1. gas-phase dissociation SnMe2(iPr)⁺ → SnMe(iPr)⁺ + CH3: ωB97M-V//ωB97X-D3(BJ) (remark: not checked against measurements) dissociation energy at 0 K 2.84 eV
2. gas-phase dissociation InMe(nBu)⁺ → In(nBu) + CH3⁺: ωB97M-V//ωB97X-D3(BJ) (remark: not checked against measurements) dissociation energy at 0 K 5.40 eV
3. gas-phase dissociation Fe(CO)3(NMe3)⁺ → Fe(CO)3⁺ + NMe3: ωB97M-V//ωB97X-D3(BJ) (remark: not checked against measurements; far from the other functionals; a ground state's spin is unsure) dissociation energy at 0 K 2.04 eV
4. gas-phase dissociation BH(NH3)⁻ (in loosely held pieces) → B(NH3)⁻ (as loosely held pieces) + H: ωB97M-V//ωB97X-D3(BJ) (remark: not checked against measurements; the ion is at best metastable; a dipole-bound anion wouldn't show in this basis) dissociation energy at 0 K -0.32 eV
5. the gas-phase dissociation SnMe3(OSiMe3)⁻ → SnMe3 + OSiMe3⁻: ωB97M-V//ωB97X-D3(BJ) (remark: not checked against measurements; the ion is at best metastable) dissociation energy at 0 K 1.24 eV
6. the gas-phase dissociation Te(iPr)F⁺ → TeF⁺ + iPr: ωB97M-V//ωB97X-D3(BJ) (remark: not checked against measurements) dissociation energy at 0 K 3.11 eV
7. gas-phase dissociation of the weakly bound complex SnH2(OH2)⁻ into SnH(OH2) and H⁻: ωB97M-V//ωB97X-D3(BJ) (remark: not checked against measurements) dissociation energy at 0 K 3.05 eV
8. GeBr2 + Br⁺ dissociation channel of isolated GeBr3⁺: ωB97M-V//ωB97X-D3(BJ) (remark: not checked against measurements) dissociation energy at 0 K 4.96 eV